Simulation summary

H at the Σ3 (111)[1-10] symmetric tilt grain boundary in bcc W (interstitial, 2.87 solute atoms per nm²) was studied in r2SCAN meta-GGA, where its minimum H-W internuclear distance equals 2.00 Å, its Bader charge of the H solute equals -0.44 e and its change in grain boundary normal expansion with respect to the clean boundary equals 0.03 Å.